Mg₃PdGa₃Sn₂ (P6̄2m); mBEEF; DOS near EF (about ±0.2 eV): 0.329 states/eV per atom
La₅P₄As (Immm); DFT (PBEsol); DOS near EF (about ±0.2 eV): 0.122 states/eV per atom
CrV₂MoO₆ (R3), -2.4% biaxial strain in the (0001) plane; r2SCAN meta-GGA (remark: doubtful); DOS near EF (about ±0.2 eV): 0.629 states/eV per atom; spin polarization ratio near the Fermi energy: -12.42 %; maximum local spin moment: 2.562 μ_B
ScPtAuCu (Pmmm), +1.5% biaxial strain in the (001) plane; PBEsol+SOC; DOS near EF (about ±0.2 eV): 0.659 states/eV per atom; average band velocity magnitude at EF: 3.455 10⁵ m/s
NbWGe (P4/nmm); DFT-LDA; DOS near EF (about ±0.2 eV): 0.708 states/eV per atom
Sc₅FeAg₄ (P4/mmm); rev-vdW-DF2; DOS near EF (about ±0.2 eV): 0.867 states/eV per atom
Zr3Ti3Sn2Ga (P-62m); DFT (PBEsol); DOS near EF (about ±0.2 eV): 0.838 states/eV per atom; Voigt–Reuss–Hill shear modulus: 67.40 GPa; aggregate Young's modulus Y (VRH): 170.7 GPa; C11: 212.3 GPa; C12: 74.98 GPa; C13: 92.28 GPa
Mo8Pd (I4/mmm); r2SCAN meta-GGA; DOS near EF (about ±0.2 eV): 0.897 states/eV per atom; Voigt–Reuss–Hill shear modulus: 81.39 GPa; aggregate Young's modulus Y (VRH): 220.5 GPa; C11: 357.1 GPa; C12: 213.1 GPa; C13: 178.3 GPa
BaCa₂Al (Cmcm), on the lattice of BaCa2Sn; HSE06 hybrid DFT; DOS near EF (about ±0.2 eV): 0.832 states/eV per atom; Voigt–Reuss–Hill shear modulus: 8.73 GPa; aggregate Young's modulus Y (VRH): 22.75 GPa; Poisson's ratio (Hill): 0.303; longitudinal sound speed in the polycrystalline material: 3.520 km s⁻¹; aggregate shear-wave velocity VS: 1.870 km s⁻¹
Zr3Ti3Ta2N2 (Fmmm); HISS; DOS near EF (about ±0.2 eV): 0.433 states/eV per atom
W2Mo2CrC5 (Amm2), -4.5% biaxial strain in the (001) plane, other dimensions held; DFT-LDA; DOS near EF (about ±0.2 eV): 0.197 states/eV per atom
Zr₂Al₃ (Fdd2), -3% biaxial strain in the (001) plane; rVV10; DOS near EF (about ±0.2 eV): 0.552 states/eV per atom; strain-induced change in total energy: 26.25 meV/atom; mean in-plane normal stress in the tension-positive convention: -7.865 GPa